{"formula": "otherwise clean Si(111)-2×2 with adatoms", "case": "band of the bend of SiH bonded to four Si (mixed with the bend of GeH bonded to three Si; 2 modes per cell) at the reacting site before the step H* + H* → H2(g) (at an adatom and the nearest rest atom (Si-H and Ge-H)), 1.5 nm² cell", "xc": "r²SCAN+rVV10", "intensity-weighted centroid of the harmonic frequencies [cm⁻¹]": 571, "vibrational wavenumber in the harmonic approximation with hydrogen exchanged for deuterium [cm⁻¹]": 420}
{"formula": "bare β-Ga2O3(010)", "case": "Si atom (in C3H9Si; bonded to 3 C, and to O of the surface) of reacted SiHMe3 (split into C3H9Si (on O) and H (on Ga)), coverage 0.73 per nm²", "xc": "PBEsol ΔSCF on r²SCAN+rVV10 geometries", "remark": "its lab check passed, but had no case like this; the surface is metastable, as it has a lower form; other products may be lower", "binding energy E_b of the silicon 2p3/2 level with respect to the vacuum level of the surface without adsorbates (calibrated to one measured line) [eV]": 106.52}
{"formula": "silanol-terminated SiO2 (α-cristobalite, (101) face) with 4.9 single ≡Si–OH sites per nm²", "case": "N atom (in C6H16HfN2O; bonded to 2 C and Hf; N-C 1.45 Å, N-Hf 2.05 Å) of the adsorbed product of the step O-Hf(NEtMe)3* + O → O-HfO(NEtMe)2* + NEtMe (earlier: Hf(NEtMe)4 binds at O-H and loses NEtMe as HNEtMe), coverage 0.61 per nm²", "xc": "r²SCAN+rVV10", "remark": "the product may have lower forms", "z coordinate relative to the highest non-hydrogen atom of the slab without adsorbate [Å]": 2.7}
{"formula": "amorphous In-Zn oxide (In:Zn = 1:5)", "case": "O atom (bonded to 4 Zn; 2.96 Å from the defect) at interstitial H (charge -1; as H on metal; nearest metals Zn at 1.6 Å, Zn at 1.8 Å, Zn at 2.2 Å, Zn at 3.3 Å and Zn at 3.3 Å)", "xc": "DFT-r2SCAN", "remark": "not checked against measurements; a learned potential made the glass; usually not the lowest form at this charge; includes a lasting rearrangement of the glass; without the cell's charged background, about 0.2 eV higher per unit of positive charge; with the core hole its sign may differ", "O 1s BE shift (initial state only) vs. mean O BE of the defect-free film [eV]": -0.09, "change in the atom's initial-state O 1s binding energy on introducing the defect [eV]": -0.06}
{"formula": "amorphous InGaZnO_x (In/Ga/Zn molar ratio 2/1/3)", "case": "O atom (bonded to 2 In and 2 Zn at 1.98 to 2.23 Å), defect-free, quenched sample 3", "xc": "r²SCAN with semicore states", "remark": "such values missed their lab check; a learned potential made the glass", "¹⁷O quadrupolar coupling constant C_Q [MHz]": -2.54}
{"formula": "cubic SrTiO3 (Pm-3m) with Ce on 6.25% of the Ti sites (1.0×10²¹ cm⁻³)", "case": "periodic array of neutral dopants, at the undoped r2SCAN lattice, no spin-orbit coupling", "xc": "LAK on r²SCAN geometries", "remark": "not checked against measurements", "calculated host bandgap before doping [eV]": 2.494}
{"formula": "V_O defect in amorphous In-W-Zn oxide, In/W/Zn = 3/1/2", "case": "mean over 3 sites with 3 In + 1 Zn around the O site", "xc": "DFT-HSE06", "remark": "a learned potential made the glass; not checked against measurements; the RPA puts such levels lower in energy; single trapped electrons weren't searched, and may be lower in hybrids; at some sites another trap is over 1 eV lower", "E_C − ε(+2/0), both charge states at one site [eV]": 0.28}
{"formula": "amorphous InGaZnO4 with a low mass density of 5.24 g cm⁻³", "case": "O atom (of a hydroxyl; neighbours Zn at 2.03 Å (which has 4 O), Zn at 2.12 Å (5 O), In at 2.37 Å (5 O); H at 0.968 Å; 0.97 Å from the defect) at interstitial H (charge -1; as a hydroxyl; nearest metals Zn at 2.5 Å, Zn at 2.6 Å, In at 2.8 Å, Ga at 2.9 Å and Zn at 3.1 Å)", "xc": "LAK on r²SCAN geometries", "remark": "such values missed their lab check; a learned potential made the glass; the structure isn't a minimum in HSE06; metals trap two of the electrons, and in HSE06 such forms are almost never as stable as charge +1", "¹⁷O quadrupolar coupling constant C_Q [MHz]": -6.63, "quadrupole asymmetry parameter η": 0.65}
{"formula": "fluorine-passivated α-Al2O3(0001) with 15.3 fluorine atoms per nm²", "case": "ligand transfer F* + SiCl(CH3)3 → Cl* + SiF(CH3)3, which hands Cl to a top Al atom (originally bonded to 3 O and 3 F), 1.37 nm² cell", "xc": "RPBE//r²SCAN+rVV10", "remark": "not checked against measurements; a surface atom is also pulled from its site; the product has a lower form", "reaction energy ΔE = E(separated products) − E(separated reactants) [eV]": 1.62, "desorption energy of the gaseous reaction product [eV]": 0.17}
{"formula": "reaction Mo(PhMe)2* → Mo(PhMe)* + PhMe* on Mo(110) precovered with 1.1 PhMe per nm²", "case": "1.75 nm² cell", "xc": "optB88-vdW//rev-vdW-DF2", "remark": "the same calculation in rev-vdW-DF2 missed its lab check on clean surfaces' barriers; the barrier may be far too high, as the path may not begin at the reactant's lowest pose; the path may rise further; only an estimate, as no saddle converged", "E_a from the adsorbed reactant [eV]": 1.05}
{"formula": "a single Mo adatom on Ir(111) with a quarter monolayer of C", "xc": "transition-state theory on PBEsol", "remark": "not checked against measurements; the added element's arrangement is assumed; the prefactor is assumed, and may be tenfold off", "site-to-site jump frequency per path along the easiest direction at 25 °C [s⁻¹]": 4.4e-19, "site-to-site jump frequency per path along the easiest direction at 100 °C [s⁻¹]": 1e-12, "site-to-site jump frequency per path along the easiest direction at 250 °C [s⁻¹]": 1.9e-05, "site-to-site jump frequency per path along the easiest direction at 400 °C [s⁻¹]": 0.22}
{"formula": "SiH4* → SiH3* + H* on I-precovered, Si-terminated tetragonal MoSi2(112) (6.5 I/nm²)", "case": "1.24 nm² cell", "xc": "rev-vdW-DF2", "remark": "the layer has a lower arrangement that the search missed; the surface itself rearranges", "silicon-hydrogen distance in the activated complex (bond being broken) [Å]": 1.65, "imaginary frequency of the transition state (magnitude, rigid slab) [cm⁻¹]": 132, "net adsorbate charge at the transition state from Bader analysis [e]": -0.10, "zero-point energy correction to the forward activation energy [eV]": -0.02}
{"formula": "reaction Al(iPr-amd)(CH3)2* → Al(CH3)2* + iPr-amd* on Co(0001)", "case": "iPr-amd: N,N'-diisopropylacetamidinate", "xc": "harmonic transition-state theory on optB88-vdW//rev-vdW-DF2", "remark": "the same calculation in rev-vdW-DF2 missed its lab check on barriers; the barrier may be far too high, as the path may not begin at the reactant's lowest pose; only an estimate, as no saddle converged", "log10(k_f/s⁻¹) at 200 °C": -4.2, "log10(k_f/s⁻¹) at 300 °C": -1.7, "log10(k_f/s⁻¹) at 400 °C": 0.0, "log₁₀(k_−1/s⁻¹), reverse step, per site with θ = 1 for each reacting adsorbate, T = 300 °C": -0.6, "log10 of the reactive sticking probability at 300 °C": -9.3}
{"formula": "antipolar orthorhombic (Pbca) HfO2 with La on 6.25% of the cation sites and compensating vacancies on 1.56% of the O sites", "case": "clamped to the polar phase's (111) plane at +3% biaxial strain, in its own lowest orientation, one quasi-random Hf30La2O63 cell", "xc": "r²SCAN+rVV10", "Q_Bader(La), mean [e]": 2.16, "Q_Bader(Hf), mean [e]": 2.73, "Q_Bader(O), mean [e]": -1.37}
{"formula": "amorphous Hf2Si2O5N2", "case": "reaction Hf-O + HCl → Hf-Cl + H-O of one molecule with one Hf-O bond, at one 2.33 Å bond picked as typical, with the attacked Hf bonded to 5 O and 3 N, and the leaving O to 1 Si and 2 Hf at angles of 92° and 100° to the bond, in the product", "xc": "r²SCAN+rVV10", "remark": "a learned potential made the glass; other bonds change too; the molecule falls apart with no barrier", "distance between the attacked Hf and the leaving O [Å]": 2.97, "Hf–Cl distance (attacked atom to the molecule's Cl) [Å]": 2.65, "interatomic distance between the reacting molecule's Cl and the migrating H [Å]": 2.35, "distance of the transferred hydrogen atom from the leaving oxygen atom [Å]": 0.97}
{"formula": "amorphous InGaZnO_x (In/Ga/Zn molar ratio 1/2/1)", "case": "O atom (bonded to 1 In, 1 Ga and 1 Zn; 2.53 Å from the defect) at interstitial H (charge -1; as a hydroxyl; nearest metals Ga at 2.3 Å, Ga at 2.3 Å, Zn at 2.8 Å, Zn at 3.0 Å and In at 3.0 Å)", "xc": "HSE06 on r²SCAN geometries", "remark": "such values missed their lab check; a learned potential made the glass; metals trap two of the electrons, and in HSE06 such forms are almost never as stable as charge +1; includes a lasting rearrangement of the glass", "¹⁷O quadrupolar coupling constant C_Q [MHz]": 5.39}
{"formula": "near-interface V_O–H complex for a-Al2O3 on SnO(001)", "case": "1.1 Å into the amorphous Al2O3 from interface 1", "xc": "HSE06+D3(BJ)", "remark": "one site in one model", "total spin magnetic moment (q = -1) [μB]": 0.00, "nearest-neighbor distance of the H atom, to Al, charge state -1 [Å]": 1.722, "IAO charge on the hydrogen atom (q = -1) [e]": -0.25}
{"formula": "non-crystalline In-Ga oxide of metal composition In:Ga = 1:2", "case": "In atom (bonded to 5 O at 2.09 to 2.24 Å), defect-free, quenched sample 5", "xc": "LAK on r²SCAN geometries", "remark": "such values missed their lab check, which had only other elements; a learned potential made the glass", "nuclear quadrupole interaction constant C_Q(¹¹⁵In) [MHz]": 321}
{"formula": "gaseous Zn(OtBu)2", "case": "name: bis(tert-butoxo)zinc", "xc": "G0W0@ωB97X-D3(BJ)//ωB97X-D3(BJ)", "remark": "not checked against measurements", "binding energy of occupied level 2, counted from the highest, with levels of like energy grouped [eV]": 10.1, "binding energy of occupied level 3, counted from the highest, with levels of like energy grouped [eV]": 10.5, "binding energy of occupied level 4, counted from the highest, with levels of like energy grouped [eV]": 12.4, "binding energy of occupied level 5, counted from the highest, with levels of like energy grouped [eV]": 12.9, "binding energy of occupied level 6, counted from the highest, with levels of like energy grouped [eV]": 13.0, "binding energy of occupied level 7, counted from the highest, with levels of like energy grouped [eV]": 13.2}
{"formula": "single Co adatom at a triangular-microfacet step edge (B step) on the (111) face of Pd", "xc": "r²SCAN+rVV10", "remark": "the adatom is metastable, as it's lower once it enters or rearranges the surface; the slab's magnetism may be an artefact", "adsorption energy difference between the foot of the step and the terrace (step minus terrace, negative if the step is favored) [eV]": -0.852}
{"formula": "amorphous InGaZnO_x (In/Ga/Zn molar ratio 3/1/1)", "case": "Zn atom (bonded to 6 O; 2.56 Å from the defect) at interstitial H (charge +1; as a hydroxyl; nearest metals In at 2.4 Å, Zn at 2.5 Å, Zn at 2.6 Å, In at 2.6 Å and In at 2.6 Å)", "xc": "HSE06 on r²SCAN geometries", "remark": "such values missed their lab check; a learned potential made the glass", "⁶⁷Zn quadrupolar coupling constant C_Q [MHz]": -15.7}
{"formula": "an α-In2Se3-type monolayer of Ga2SSe2 (Se-Ga-S-Ga-Se from the bottom)", "case": "uniform polarization reversal at fixed lattice, starting with the fourfold metal below and sixfold above, s is the path length over all atoms", "xc": "r²SCAN+rVV10", "remark": "not checked against measurements", "vertical position of the middle anion relative to the mean of the two metal heights (positive up) at s = 0.32 Å [Å]": 0.33, "vertical position of the middle anion relative to the mean of the two metal heights (positive up) at s = 0.63 Å [Å]": 0.30, "vertical position of the middle anion relative to the mean of the two metal heights (positive up) at s = 0.95 Å [Å]": 0.25, "vertical position of the middle anion relative to the mean of the two metal heights (positive up) at s = 1.27 Å [Å]": 0.19, "vertical position of the middle anion relative to the mean of the two metal heights (positive up) at s = 1.62 Å [Å]": 0.12, "vertical position of the middle anion relative to the mean of the two metal heights (positive up) at s = 1.98 Å [Å]": 0.06}
{"formula": "amorphous InGaZnO_x (In/Ga/Zn molar ratio 3/2/1)", "case": "In atom (bonded to 6 O at 2.13 to 2.32 Å), defect-free, quenched sample 8", "xc": "r²SCAN with semicore states", "remark": "such values missed their lab check, which had only other elements; a learned potential made the glass", "nuclear quadrupole interaction constant C_Q(¹¹⁵In) [MHz]": 205}
{"formula": "clean AlN(11-20)", "case": "reaction B(C2H5)3(g) → B(C2H5)2* + C2H5* (dissociative adsorption; B(C2H5)2 goes to the N atom and C2H5 to the Al atom) at two bonded surface atoms (bare Al and bare N), 1.07 nm² cell", "xc": "rev-vdW-DF2//r²SCAN+rVV10", "remark": "r2SCAN+rVV10 missed its lab check on barriers", "reaction barrier with respect to the adsorbed initial state [eV]": 0.46, "E(TS) − E(separated reactants) [eV]": -1.55, "activation energy of the backward reaction [eV]": 0.37}